DFT results

1. (-111)-oriented monoclinic HfO2 with a hydroxylated surface holding 2.3 terminal OH, 2.3 bridged OH and 2.3 H2O per square nanometre, surface O atom (bonded to H and 3 Hf; donating an H bond to S; 1.3 Å below the adsorbate-free surface's top heavy atom) beside reacted H2S (split into SH (on Hf) and H (on O)), surface concentration Γ = 0.76 nm⁻²: r2SCAN ΔSCF on r2SCAN+rVV10 geometries (remark: its lab check passed, but had no case like this; other products may be lower) core-level O 1s binding energy (from the vacuum level of the adsorbate-free surface, calibrated to one measured line) 536.13 eV, core-level O 1s binding-energy shift (relative to the substrate's own line) 1.39 eV, initial-state part of the O 1s shift (relative to the substrate's own line) 0.81 eV, final-state (screening) part of the O 1s shift (relative to the substrate's own line) 0.58 eV
2. (101)-oriented α-cristobalite SiO2 with a single-silanol surface concentration of 4.9 × 10¹⁴ cm⁻², O atom (in C9H17N2O3Ti; bonded to O and C; accepting an H bond from O) of the adsorbed product of the step O-Ti(C5H5)(NMe2)2* + O3 → O-Ti(NMe2)2(C5H5O3)* (earlier: TiCp(NMe2)3 binds at O-H and loses NMe2 as HNMe2), surface concentration Γ = 0.61 nm⁻²: r2SCAN ΔSCF on r2SCAN+rVV10 geometries (remark: its lab check passed, but had no case like this; the product may have lower forms; less sure, as electrons probably drifted into a level that the hole pulls down) core-level O 1s binding energy (from the vacuum level of the adsorbate-free surface, calibrated to one measured line) 539.56 eV, core-level O 1s binding-energy shift (relative to the substrate's own line) 1.59 eV, final-state (screening) part of the O 1s shift (relative to the substrate's own line) -0.68 eV
3. hydroxylated (0001) surface of wurtzite ZnO with 5.6 bridging OH groups per nm², surface O atom (bonded to Mo of the adsorbate; 0.6 Å above the adsorbate-free surface's top heavy atom) beside intact adsorbed MoF6, surface concentration Γ = 0.92 nm⁻²: r2SCAN ΔSCF on r2SCAN+rVV10 geometries (remark: its lab check passed, but had no case like this; the slab has an unscreened polarization field; partly dissociated, with a bond stretched by over 18%; the slab's own field lowers the top's lines by roughly 0.2 eV against the substrate's; a bond of the surface opens; less sure, as electrons probably drifted into a level that the hole pulls down) core-level O 1s binding energy (from the vacuum level of the adsorbate-free surface, calibrated to one measured line) 534.40 eV, core-level O 1s binding-energy shift (relative to the substrate's own line) 1.13 eV
4. hydroxylated hexagonal La2O3(0001) with a surface OH concentration of 10.0 × 10¹⁴ cm⁻², surface O atom (bonded to 2 La, and to Si of the adsorbate; 0.1 Å above the adsorbate-free surface's top heavy atom) beside reacted SiCl4 (split into Cl3Si (on O) and Cl (on La)), surface concentration Γ = 0.83 nm⁻²: PBEsol ΔSCF on r2SCAN+rVV10 geometries (remark: its lab check passed, but had no case like this; one of several forms of this termination; the surface is metastable, as it has a lower form; other products may be lower; a little less sure, as it converged slowly) core-level O 1s binding energy (from the vacuum level of the adsorbate-free surface, calibrated to one measured line) 534.35 eV
5. hydroxylated (010) face of beta-Ga2O3 bearing 5.8 terminal and 5.8 bridging OH groups per square nanometer, surface O atom (bonded to 2 Ga, and to Al of the adsorbate; 1.8 Å below the adsorbate-free surface's top heavy atom) beside the adsorbed product of the step O-H* + AlMe3 → O-AlMe2* + CH4, surface concentration Γ = 0.73 nm⁻²: r2SCAN ΔSCF on r2SCAN+rVV10 geometries (remark: its lab check passed, but had no case like this; the product may have lower forms) core-level O 1s binding energy (from the vacuum level of the adsorbate-free surface, calibrated to one measured line) 535.38 eV, core-level O 1s binding-energy shift (relative to the substrate's own line) -0.36 eV, initial-state part of the O 1s shift (relative to the substrate's own line) -0.64 eV, final-state (screening) part of the O 1s shift (relative to the substrate's own line) 0.28 eV
6. hydroxylated α-Al2O3(0001) surface with 5.1 terminal and 5.1 bridging OH groups per nm², surface O atom (bonded to 2 H and Al; donating an H bond to O; 0.3 Å below the adsorbate-free surface's top heavy atom) beside intact adsorbed EtOH, surface concentration Γ = 0.73 nm⁻²: r2SCAN ΔSCF on r2SCAN+rVV10 geometries (remark: a bond of the surface opens) core-level O 1s binding energy (from the vacuum level of the adsorbate-free surface, calibrated to one measured line) 539.80 eV, core-level O 1s binding-energy shift (relative to the substrate's own line) 3.28 eV, initial-state part of the O 1s shift (relative to the substrate's own line) 2.14 eV, final-state (screening) part of the O 1s shift (relative to the substrate's own line) 1.14 eV
7. fluorinated rutile TiO2(110) slab with 5.2 singly coordinated and 5.2 bridge-bonded F atoms per nm² of surface, O atom (bonded to H and C, and to Ti of the surface; donating an H bond to F) of intact adsorbed MeOH, surface concentration Γ = 0.87 nm⁻²: r2SCAN ΔSCF on r2SCAN+rVV10 geometries (remark: its lab check passed, but had no case like this; one of several forms of this termination; the surface is metastable, as it has a lower form) core-level O 1s binding energy (from the vacuum level of the adsorbate-free surface, calibrated to one measured line) 539.64 eV, core-level O 1s binding-energy shift (relative to the substrate's own line) 2.56 eV, initial-state part of the O 1s shift (relative to the substrate's own line) 0.71 eV, final-state (screening) part of the O 1s shift (relative to the substrate's own line) 1.85 eV
8. bare monoclinic ZrO2(-111), O atom (in C12H10Co2O6; bonded to C, and to Zr of the surface; O-C 1.15 Å, O-surface Zr 2.55 Å) of reacted dicobalt hexacarbonyl tert-butylacetylene (rearranged), coverage 0.75 per nm²: HSE06 ΔSCF on r2SCAN+rVV10 geometries (remark: its lab check passed, but had no case like this; other products may be lower; less sure, as electrons probably drifted into a level that the hole pulls down) core-level O 1s binding energy (from the vacuum level of the adsorbate-free surface, calibrated to one measured line) 539.34 eV, core-level O 1s binding-energy shift (relative to the substrate's own line) 4.16 eV